Computed values

## GaCrF$_{6}$ (R$\bar{3}$)
derived from harmonic phonons (r²SCAN+U, with PBE+U's Born charges) results
harmonic volumetric heat capacity at 298 K (r2SCAN+U): 2.85 MJ/(m³·K)

## rock-salt CoO (Fm-3m)
derived from harmonic phonons (r²SCAN+U, with PBEsol+U's Born charges) results
harmonic volumetric heat capacity at 298 K (r2SCAN+U): 3.57 MJ/(m³·K)

## Li$_{4}$Ni$_{4}$FeO$_{9}$ (C2/m)
r²SCAN+U results
harmonic volumetric heat capacity at 298 K (r2SCAN+U): 3.77 MJ/(m³·K)

## chromium oxide hydroxide (CrO(OH)) (Pmn2$_{1}$)
derived from harmonic phonons (r²SCAN+U, with PBEsol+U's Born charges) results
harmonic volumetric heat capacity at 298 K (r2SCAN+U): 2.91 MJ/(m³·K)

## LuTiO3 (Pnma)
r²SCAN+U results
harmonic volumetric heat capacity at 298 K (r2SCAN+U): 2.89 MJ/(m³·K)

## rutile chromium(IV) oxide (P4$_{2}$/mnm)
r²SCAN+U results
harmonic volumetric heat capacity at 298 K (r2SCAN+U): 3.10 MJ/(m³·K)

## Li$_{2}$CoO$_{3}$ (C2/m)
derived from harmonic phonons (r²SCAN+U, with PBEsol+U's Born charges) results
harmonic volumetric heat capacity at 298 K (r2SCAN+U): 3.69 MJ/(m³·K)

## CaV$_{3}$O$_{7}$ (Pnma)
derived from harmonic phonons (r²SCAN+U, with PBEsol+U's Born charges) results
harmonic volumetric heat capacity at 298 K (r2SCAN+U): 2.31 MJ/(m³·K)

## Li$_{4}$Co$_{3}$Ti$_{2}$O$_{9}$ (C2/m)
derived from harmonic phonons (r²SCAN+U, with PBEsol+U's Born charges) results
harmonic volumetric heat capacity at 298 K (r2SCAN+U): 3.57 MJ/(m³·K)

## layered LiFeO2 (R-3m)
derived from harmonic phonons (r²SCAN+U, with PBEsol+U's Born charges) results
harmonic volumetric heat capacity at 298 K (r2SCAN+U): 3.52 MJ/(m³·K)

## perovskite sodium trifluoromanganate
derived from harmonic phonons (r²SCAN+U, with PBEsol+U's Born charges) results
harmonic volumetric heat capacity at 298 K (r2SCAN+U): 2.93 MJ/(m³·K)

## Li9Cr2F15 (P-1)
derived from harmonic phonons (r²SCAN+U, with PBEsol+U's Born charges) results
harmonic volumetric heat capacity at 298 K (r2SCAN+U): 3.53 MJ/(m³·K)

## Li$_{3}$V$_{2}$OF$_{7}$ (Cm)
derived from harmonic phonons (r²SCAN+U, with PBEsol+U's Born charges) results
harmonic volumetric heat capacity at 298 K (r2SCAN+U): 2.98 MJ/(m³·K)

## perovskite potassium cobalt trifluoride
r²SCAN+U results
harmonic volumetric heat capacity at 298 K (r2SCAN+U): 2.75 MJ/(m³·K)

## O3-type sodium chromium oxide
derived from harmonic phonons (r²SCAN+U, with PBEsol+U's Born charges) results
harmonic volumetric heat capacity at 298 K (r2SCAN+U): 3.09 MJ/(m³·K)

## Ni$_{3}$MnO$_{4}$ (I4/mmm)
derived from harmonic phonons (r²SCAN+U, with PBE+U's Born charges) results
harmonic volumetric heat capacity at 298 K (r2SCAN+U): 3.55 MJ/(m³·K)

## Li3Ni5FeO9 (C2/m)
r²SCAN+U results
harmonic volumetric heat capacity at 298 K (r2SCAN+U): 3.73 MJ/(m³·K)

## LaCrF$_{6}$ (R$\bar{3}$)
derived from harmonic phonons (r²SCAN+U, with PBE+U's Born charges) results
harmonic volumetric heat capacity at 298 K (r2SCAN+U): 2.91 MJ/(m³·K)

## Li2MnF5 (C2/c)
derived from harmonic phonons (r²SCAN+U, with PBEsol+U's Born charges) results
harmonic volumetric heat capacity at 298 K (r2SCAN+U): 3.23 MJ/(m³·K)

## Li$_{3}$NiMoO$_{5}$ (P$\bar{1}$)
derived from harmonic phonons (r²SCAN+U, with PBEsol+U's Born charges) results
harmonic volumetric heat capacity at 298 K (r2SCAN+U): 3.51 MJ/(m³·K)

## BeNiF$_{6}$ (R$\bar{3}$)
r²SCAN+U results
harmonic volumetric heat capacity at 298 K (r2SCAN+U): 3.46 MJ/(m³·K)

## double perovskite barium nickel tungstate
derived from harmonic phonons (r²SCAN+U, with PBE+U's Born charges) results
harmonic volumetric heat capacity at 298 K (r2SCAN+U): 2.52 MJ/(m³·K)